Simulation summary

We ran DFT (r2SCAN) on NaTaS2 (space group P63/mmc) and found that its bulk modulus is 88 GPa.
When Pd$_{21}$Rh$_3$Y$_8$ (space group P4mm) is calculated with DFT (r2SCAN), the bulk modulus is 141 GPa.
We ran r2SCAN+rVV10 on RuBa$_6$Po$_2$ (space group Fm$\bar{3}$m) and found that its bulk modulus is 17 GPa.
When Ni2Pd5 (space group P-3) is calculated with DFT (r2SCAN), the bulk modulus is 179 GPa.
We ran DFT (r2SCAN) on CuK$_4$Cl$_5$ (space group P2$_1$/m) and found that its bulk modulus is 14 GPa.
We ran DFT (r2SCAN) on Pd$_4$Sr$_3$H$_{11}$ (space group Fmm2) and found that its bulk modulus is 76 GPa.
When NbTaS (space group P4/nmm) is calculated with DFT (r2SCAN), the bulk modulus is 74 GPa.
We ran DFT (r2SCAN) on LiPrO2 (space group P21/c) and found that its bulk modulus is 113 GPa.
When Pd$_4$SrNaSi$_4$ (space group P4/mmm) is calculated with DFT (r2SCAN), the bulk modulus is 100 GPa.
When Cs$_5$As$_3$O$_{10}$ (space group P4$_1$2$_1$2) is calculated with r2SCAN+rVV10, the bulk modulus is 31 GPa.
We ran DFT (r2SCAN) on W10Ge10Si9 (space group Amm2) and found that its bulk modulus is 200 GPa.
When W3Te4 (space group R-3) is calculated with r2SCAN+rVV10, the bulk modulus is 44 GPa.